compound; case; method; remark; result
H_i near the interfaces of the HfO2/SiO2/Si(001) stack; defect 0.2 Å deep in amorphous SiO2 from its interface (no. 1) with the top surface of (001)-oriented Si, bonding to 2 Si at net charge +1 and 1 Si at -1; r²SCAN; "one site in one model; a metastable level in HSE06; its depth differs with its charge; the same calculation in HSE06 missed its lab check"; (+1/0) charge transition level above the Si VBM 0.49 eV
Si vacancy with added 3 H near the interface of SiO2 on Si(001) (model 3); Si side of interface 1, d = 3.4 Å; HISS; "one site in one model; the same calculation in HSE06 missed its lab check"; "(+1/0) charge transition level above the Si VBM 0.16 eV; (0/-1) charge transition level above the Si VBM 1.20 eV"
interstitial H near the interface of Si3N4 on Si(001); 8.5 Å into the Si from interface 1, bonded to 2 Si at charge +1, bonded to 1 Si at charge -1; HSE06; "one site in one model; a metastable level; this method missed its lab check"; "(+1/0) charge transition level above the Si VBM 0.96 eV; E_CBM(Si) − ε(+1/0) 0.16 eV; trap energy ET − EV for the +1/0 transition, with respect to the a-Si3N4 valence band 2.53 eV; depth of the (+1/0) defect level below the conduction band edge of amorphous Si3N4 1.91 eV; (0/-1) charge transition level above the Si VBM 0.75 eV; E_CBM(Si) − ε(0/-1) 0.37 eV"